{"compound": "Cu2O", "space_group": "Pn-3m", "system": "Cl on O's site next to Cl on O's site, charge 0", "method": "r2SCAN", "remark": "such values missed their lab check, which had only other elements", "initial-state Cu 2p binding-energy shift from the perfect crystal (one atom 4.0 Å from the defect's centre, the higher in value of 2 sorts there) [eV]": 0.36, "initial-state Cu 2p binding-energy shift from the perfect crystal (one atom 4.6 Å from the defect's centre) [eV]": 0.43, "initial-state Cu 2p binding-energy shift from the perfect crystal (mean over 2 atoms 4.8 Å from the defect's centre) [eV]": -0.38, "initial-state Cu 2p binding-energy shift from the perfect crystal (mean over 2 atoms 5.5 Å from the defect's centre) [eV]": 0.48}